C34H31NO2 (P1) by r2SCAN+rVV10 shifted to the HSE06 gap -> RI (long-wavelength limit) 1.79, high-frequency dielectric constant 3.20, refractive index at a wavelength of 589 nm 1.83, optical anisotropy Δn in the long-wavelength limit 0.142, 589 nm birefringence 0.157, Abbe coefficient 25
PaInPb2 (P4/mmm) by r²SCAN -> nearest-neighbour In–Pb distance 3.34 Å, nearest-neighbour Pa–Pb distance 3.34 Å
W3Mo (Fm-3m) by r²SCAN -> ħω_p (intraband, unscreened) 7.23 eV, lowest plasmon energy ħω_pl 15.73 eV, opaque-surface solar absorptance α_sol 37 %, fraction of daylight transmitted by a 10-nm-thick film 17 %, mean interband ε″ (800–2500 nm) 24
Ni3Pt (Pmmm) by r²SCAN -> volume dependence of the magnetic moment, ∂ln m/∂ln V 0.83, bulk modulus 223 GPa